First-principles data

r²SCAN gives trigonal Ag1 Al1 [P-3m1] (2 + 2 superlattice) an incompressibility of 99 GPa. GGA-PBEsol gives rhombohedral As1 S2 Sb1 Sc4 [R-3m] (1 + 1 superlattice) an incompressibility of 93 GPa.